1. Ta2W3Mo4 [P-3m1]: DFT-r2SCAN DOS within ~0.2 eV of E_F 0.386 states/eV per atom
2. Zr2TiGe [Cmcm]: DFT-PBEsol formation enthalpy -0.4 eV per atom
3. Ti5Zr [Amm2], on the lattice of Ti5Nb: vdW-DF2 DOS within ~0.2 eV of E_F 1.358 states/eV per atom
4. Mg2ScWO6 [R3]: DFT-PBEsol atomic volume 11 Å³ per atom
5. VMo3B4 [Cmc21], Cmc21-ordered, unlike-pair fraction 40%: DFT (LDA) (remark: doubtful: it includes the strain energy of another functional's geometry) formation enthalpy -0.6 eV per atom
6. bromellite (BeO): DFT-PBEsol electron effective mass m* 0.59 m₀
7. Nb3Ag2 [P63/mmc]: DFT-HSE06 formation enthalpy 0.9 eV per atom
8. CoPtCu6 [P-6m2]: EAM (force field) (remark: without LO-TO splitting) ω_max(Γ) 282 1/cm